Computed values

- ilmenite sodium metaantimonate(101̄1) surface, 13.5 Å film: PET-MAD-S 1.6 (machine-learned potential) surface energy 1.2 J/m²